Calculations on HgCl (I4/mmm) with r2SCAN+rVV10 yield a mean Bader basin volume (Hg) of 26.4 Å³ and a mean Bader basin volume (Cl) of 27.2 Å³.
With r2SCAN, we obtain for Ba2CeTcO6 (Fm-3m) a mean Bader basin volume (Ba) of 23.1 Å³, a mean Bader basin volume (Ce) of 14.9 Å³, a mean Bader basin volume (Tc) of 10.3 Å³ and a mean Bader basin volume (O) of 13.4 Å³.